DFT results

## tetragonal AgGaSi₂P₄ [I4̄, #82], carriers: holes, per-atom: 0.1
r2SCAN results
Tc (anisotropic, r2SCAN, 0.1 holes/atom): 8.1 K
EPC constant λ at a p-type doping level of 0.1 holes/atom (r2SCAN): 0.85
r2SCAN ωln for hole doping of 0.1 per atom: 14.0 meV